First-principles data

Formula & Symmetry & Case & Method & Remark & Result \\
\hline
YLuAsSb & R3m & - & PBEsol & - & volume 25 Å³ per atom \\
AlIn$_2$YN$_4$ & P4/mmm & - & PBEsol & doubtful: the gap is so narrow that the bands may be inverted & hole conductivity effective mass (directional harmonic mean) 0.438 m_0 \\
LiK$_4$RbAs$_2$ & R$\bar{3}$m & - & r2SCAN0 & - & calculated E$_g$^dir 2.118 eV \\
Cd3Zn4SSe6 & Cm & -0.75% uniaxial strain along [010] & r2SCAN & - & conduction-band effective mass 0.12 m_0 \\